Compound  Symmetry  System  Theory  Remark  net magnetic moment μ [μB per atom]
low-temperature 4H-strontium manganite  -  under biaxial strain of +3% in the (001) plane, other dimensions fixed  DFT-PBE  not the ground state  0.60
CoHfNiSi₂  I4̄m2  uniaxial [001] strain of -1.5%  DFT-PBE  -  0.15
Li₄Ni₃O₈Sb  R3̄m  -  PBE+U  -  0.31
BiFe₂O₇Sb₂  P2₁  -  PBE+U  -  0.08
AuFeV₂  P4/mmm  -  DFT-PBEsol  -  0.17
FeO₆Sn₂Ta  P4/mmm  -  LAK  not the ground state  0.50
F₆KVZn  Imma  -  PBE+U  -  0.22
AgCo  P6̄m2  -  DFT-PBEsol  -  0.85
Co₃Ge₃NbTa₂  Ima2  -  DFT-PBE  -  0.18
MgCoO2  Pmn21  +2% biaxial strain in the (010) plane, other dimensions held  DFT-PBEsol  -  0.75
Cl₂F₆MoV  Fm3̄m  -  LAK  not the ground state  0.43
Li3Fe3TeO8  R-3m  +1.6% uniaxial strain along [0001]  DFT-PBEsol  -  0.87